Computed values

Formula, Space group, System, Method, Result
Fe2GeO5, P-1, "(0 0 1)-oriented surface, 2 O termination above Fe and O", r²SCAN+U, out-of-plane displacement of outer oxygen atoms (positive away from the slab centre) -0.01 Å
Ca3Cr3(PO4)4, P-1, "(1 0 0)-oriented surface, Ca termination above O", r²SCAN+U, out-of-plane displacement of outer calcium atoms (positive away from the slab centre) -0.28 Å
CsCl-type CsI, Pm-3m, "(2 1 1)-oriented surface, half a plane of CsI termination above CsI", r²SCAN+rVV10, out-of-plane displacement of outer iodine atoms (positive away from the slab centre) 0.06 Å; out-of-plane displacement of outer cesium atoms (positive away from the slab centre) -0.03 Å
GaS, R-3m, "(0001)-oriented surface, S termination above Ga", r²SCAN+rVV10, out-of-plane displacement of outer sulfur atoms (positive away from the slab centre) 0.00 Å
YCrWO6, Pna21, "(1 0 0)-oriented surface, half a plane of O termination above half a plane of O, WO, Cr, O, Y, 2 O, 2 O, Y, O, Cr, WO, 2 O, 2 O and WO", r²SCAN+U, out-of-plane displacement of outer oxygen atoms (positive away from the slab centre) 0.10 Å
La2SnO2S3, Pnma, "(010) surface, ending in half a plane of SnS over S", DFT-r2SCAN, out-of-plane displacement of outer tin atoms (positive away from the slab centre) -0.16 Å; out-of-plane displacement of outer sulfur atoms (positive away from the slab centre) -1.38 Å
SrMnO3, C2221, "(110) surface, ending in Sr over O", r²SCAN+U, out-of-plane displacement of outer strontium atoms (positive away from the slab centre) -0.26 Å
Ba6Ge5N2, Pmmn, "(0 1 0)-oriented surface, Ge termination above Ba", DFT-r2SCAN, out-of-plane displacement of outer germanium atoms (positive away from the slab centre) -0.34 Å
YRh4Ga2Al, R-3m, "(01-18)-oriented surface, Rh termination above YRh2Ga2Al", DFT-r2SCAN, out-of-plane displacement of outer rhodium atoms (positive away from the slab centre) -0.37 Å
TcP3, Pnma, "(011) surface, ending in P over TcP2", DFT-r2SCAN, out-of-plane displacement of outer phosphorus atoms (positive away from the slab centre) -0.23 Å
Mn3(AsO4)2, P21/c, "(0 1 1)-oriented surface, half a plane of O termination above Mn, half a plane of O and As", r²SCAN+U, out-of-plane displacement of outer oxygen atoms (positive away from the slab centre) 0.13 Å
Ba2Cd2Sb3, C2/m, "(1 1 1)-oriented surface, Ba termination above Cd", r²SCAN+rVV10, out-of-plane displacement of outer barium atoms (positive away from the slab centre) -0.34 Å
Ag2ZrF6, P42/mnm, "(101) surface, ending in AgF over F", DFT-r2SCAN, out-of-plane displacement of outer fluorine atoms (positive away from the slab centre) -0.25 Å; out-of-plane displacement of outer silver atoms (positive away from the slab centre) -0.46 Å
Th3Tl5, Cmcm, "(1 1 1)-oriented surface, Th termination above Th and 3 Tl", DFT-r2SCAN, out-of-plane displacement of outer thorium atoms (positive away from the slab centre) -0.32 Å
Cr3C2, Cmcm, "(0 0 1)-oriented surface, half a plane of CrC termination above Cr", DFT-r2SCAN, out-of-plane displacement of outer chromium atoms (positive away from the slab centre) -0.05 Å; out-of-plane displacement of outer carbon atoms (positive away from the slab centre) -0.30 Å
Ti4CO5, C2/m, "(0 0 1)-oriented surface, half a plane of O termination above O and Ti", r²SCAN+U, out-of-plane displacement of outer oxygen atoms (positive away from the slab centre) -0.22 Å
CeNiGe2, Cmcm, "(0 1 0)-oriented surface, Ge termination above Ce", DFT-r2SCAN, out-of-plane displacement of outer germanium atoms (positive away from the slab centre) -0.11 Å
YZnAsO, P4/nmm, "(001) surface, ending in half a plane of Zn over As", DFT-r2SCAN, out-of-plane displacement of outer zinc atoms (positive away from the slab centre) -0.79 Å
Heusler Co2MnSb, Fm-3m, "(100) surface, ending in half a plane of MnSb over 2 Co", DFT-r2SCAN, out-of-plane displacement of outer manganese atoms (positive away from the slab centre) -0.15 Å; out-of-plane displacement of outer antimony atoms (positive away from the slab centre) -0.04 Å
BaSi2-type SrGe2, -, "(1 0 1)-oriented surface, Ge termination above 3 Ge", DFT-r2SCAN, out-of-plane displacement of outer germanium atoms (positive away from the slab centre) -0.10 Å
Ru4Si3, Pnma, "(001) surface, ending in RuSi over RuSi and Ru", DFT-r2SCAN, out-of-plane displacement of outer silicon atoms (positive away from the slab centre) -0.14 Å; out-of-plane displacement of outer ruthenium atoms (positive away from the slab centre) -0.31 Å
SrCuTeF, P4/nmm, "(102) surface, ending in CuF over Te", DFT-r2SCAN, out-of-plane displacement of outer copper atoms (positive away from the slab centre) -0.72 Å; out-of-plane displacement of outer fluorine atoms (positive away from the slab centre) -0.11 Å
CmSi2, I41/amd, "(112) surface, ending in Si over Cm", DFT-r2SCAN, out-of-plane displacement of outer silicon atoms (positive away from the slab centre) 0.11 Å
Ba2TaMoO6, Fm-3m, "(1 1 0)-oriented surface, 2 O termination above Ba2TaMoO2", r²SCAN+U, out-of-plane displacement of outer oxygen atoms (positive away from the slab centre) -0.14 Å
rock-salt AgCl, Fm-3m, "(3 1 1)-oriented surface, half a plane of Ag termination above Cl", DFT-r2SCAN, out-of-plane displacement of outer silver atoms (positive away from the slab centre) -1.03 Å
BaCuO2, Cmcm, "(010) surface, ending in O over Ba", DFT-r2SCAN, out-of-plane displacement of outer oxygen atoms (positive away from the slab centre) -0.03 Å
SrGd2O4, Pnma, "(1 0 0)-oriented surface, half a plane of Sr termination above O, O and Gd", DFT-r2SCAN, out-of-plane displacement of outer strontium atoms (positive away from the slab centre) -0.24 Å
9R-CsNiF3, -, "(01-12)-oriented surface, half a plane of F termination above Cs", r²SCAN+U, out-of-plane displacement of outer fluorine atoms (positive away from the slab centre) -0.25 Å
MgIn2F4, C2/c, "(100) surface, ending in In over F", DFT-r2SCAN, out-of-plane displacement of outer indium atoms (positive away from the slab centre) 0.19 Å
Ca2HfO4, Pbam, "(1 1 0)-oriented surface, Ca termination above O", DFT-r2SCAN, out-of-plane displacement of outer calcium atoms (positive away from the slab centre) -0.28 Å
BaCaO2, Pnma, "(1 0 1)-oriented surface, Ba termination above O and Ba", DFT-r2SCAN, out-of-plane displacement of outer barium atoms (positive away from the slab centre) -0.17 Å
PuSbTe, P4/nmm, "(1 0 0)-oriented surface, PuSbTe termination above PuSbTe", r²SCAN+rVV10, out-of-plane displacement of outer plutonium atoms (positive away from the slab centre) -0.33 Å; out-of-plane displacement of outer antimony atoms (positive away from the slab centre) -0.03 Å; out-of-plane displacement of outer tellurium atoms (positive away from the slab centre) 0.20 Å